Calculated properties

1. InGaZnO$_{4}$ (amorphous, initially bare) after HBr adsorption to a surface coverage of 6.0 per square nanometer, removal of one surface atom as ZnBr2(g), 1.16 nm² cell: r2SCAN+rVV10 (remark: not checked against measurements; a rebuilt layer, which a real surface needn't reach; an upper bound; one patch of a glass that a learned potential made) lowest-energy removal cost among the sites examined, any ligands taken off the surface 2.43 eV
2. clean TiN(100) slab, Al atom (in C4H10Al; bonded to 2 C, and to N and Ti of the surface) of the adsorbed product of the step AlEt3 → AlEt2* + Et*, coverage 0.86 per nm²: RPBE ΔSCF on r2SCAN+rVV10 geometries (remark: its lab check passed, but had no case like this; its calibration, in a metal, may not carry over; the product may have lower forms) Al 2p3/2 binding energy (referenced to the Fermi level, calibrated to one measured line) 72.49 eV